DFT results

lithium platinum hydride (Li2PtH2) (#71), wavelength: 633, thickness: 10
functional: r2SCAN, for the best-conducting or the mean polarisation
lowest plasmon energy for the most conductive or the average polarisation: 3.73 eV

strontium zirconium phosphide (SrZrP2) (#166)
functional: r2SCAN+rVV10, for the best-conducting or the mean polarisation
remark: above a zero of ε1 at 0.46 eV that is too damped to count
lowest plasmon energy for the most conductive or the average polarisation: 16.00 eV

RbNaBi2 (P4/mmm)
functional: r2SCAN+rVV10, for the best-conducting or the mean polarisation
lowest plasmon energy for the most conductive or the average polarisation: 3.61 eV

Y4PtAg3 intermetallic (#229), wavelength: 633, thickness: 10
functional: PBEsol, for the best-conducting or the mean polarisation
lowest plasmon energy for the most conductive or the average polarisation: 11.40 eV

Pd2Cu2Zn3Sn intermetallic (#166)
functional: r2SCAN+rVV10, for the best-conducting or the mean polarisation
lowest plasmon energy for the most conductive or the average polarisation: 13.09 eV

yttrium zirconium antimonide (YZrSb) (#139)
functional: r2SCAN, for the best-conducting or the mean polarisation
lowest plasmon energy for the most conductive or the average polarisation: 15.90 eV

scandium cadmium carbide (Sc3CdC) (#221)
functional: r2SCAN, for the best-conducting or the mean polarisation
lowest plasmon energy for the most conductive or the average polarisation: 7.43 eV

ordered Ba1.5Ca0.5Pt (#160)
functional: r2SCAN, for the best-conducting or the mean polarisation
remark: above a zero of ε1 at 2.68 eV that is too damped to count
lowest plasmon energy for the most conductive or the average polarisation: 6.62 eV

lithium niobium silicide (LiNbSi2) (#139), wavelength: 633, thickness: 10
functional: r2SCAN, for the best-conducting or the mean polarisation
lowest plasmon energy for the most conductive or the average polarisation: 19.23 eV

strontium platinum silver phosphide (Sr2PtAgP2) (#51)
functional: r2SCAN+rVV10, for the best-conducting or the mean polarisation
lowest plasmon energy for the most conductive or the average polarisation: 13.61 eV

CaB3C3 (P-62m)
functional: r2SCAN+rVV10, for the best-conducting or the mean polarisation
lowest plasmon energy for the most conductive or the average polarisation: 1.99 eV

Sr2Pb3 intermetallic (#127)
functional: r2SCAN, for the best-conducting or the mean polarisation
lowest plasmon energy for the most conductive or the average polarisation: 10.55 eV

CInZr2 MAX phase (#194)
functional: r2SCAN+rVV10, for the best-conducting or the mean polarisation
lowest plasmon energy for the most conductive or the average polarisation: 15.63 eV

Na2SbBr4 (I4/mmm)
functional: r2SCAN+rVV10, for the best-conducting or the mean polarisation
lowest plasmon energy for the most conductive or the average polarisation: 2.52 eV

tantalum tungsten telluride (TaWTe2) (#174)
functional: r2SCAN, for the best-conducting or the mean polarisation
lowest plasmon energy for the most conductive or the average polarisation: 20.01 eV

F2O4Ti3 (#123), wavelength: 633, thickness: 10
functional: PBEsol, for the best-conducting or the mean polarisation
lowest plasmon energy for the most conductive or the average polarisation: 2.28 eV

SrBi3 intermetallic (#221)
functional: r2SCAN, for the best-conducting or the mean polarisation
lowest plasmon energy for the most conductive or the average polarisation: 12.40 eV

Br9Sb2 (#164)
functional: r2SCAN+rVV10, for the best-conducting or the mean polarisation
lowest plasmon energy for the most conductive or the average polarisation: 13.80 eV

CaSb2Sn2Te (#129)
functional: r2SCAN, for the best-conducting or the mean polarisation
remark: above a zero of ε1 at 4.63 eV that is too damped to count
lowest plasmon energy for the most conductive or the average polarisation: 14.71 eV

CaThSe2 (R-3m)
functional: r2SCAN, for the best-conducting or the mean polarisation
lowest plasmon energy for the most conductive or the average polarisation: 1.87 eV

tin phosphide (SnP3) (#166)
functional: r2SCAN, for the best-conducting or the mean polarisation
remark: above a zero of ε1 at 1.13 eV that is too damped to count
lowest plasmon energy for the most conductive or the average polarisation: 17.98 eV

K2Ga6Ge (P6/m), wavelength: 633, thickness: 10
functional: PBE, for the best-conducting or the mean polarisation
lowest plasmon energy for the most conductive or the average polarisation: 9.57 eV

thallium silver sulfide (TlAg2S2) (#139)
functional: r2SCAN, for the best-conducting or the mean polarisation
lowest plasmon energy for the most conductive or the average polarisation: 1.26 eV

LuInSn2 intermetallic (#123)
functional: r2SCAN+rVV10, for the best-conducting or the mean polarisation
lowest plasmon energy for the most conductive or the average polarisation: 13.80 eV